Calculated properties

We ran HSE06 on r2SCAN+rVV10 geometries on TiO<sub>2</sub> (rutile phase, 8-f.u. supercell, 3 Ti replaced with Sn) (one SQS supercell, lattice and ions fully relaxed) (remark: not checked against measurements) and found that its formation energy ΔE<sub>f</sub> with respect to 0.625 TiO<sub>2</sub> + 0.375 SnO<sub>2</sub>, both in the rutile structure is 80.6 meV per formula unit.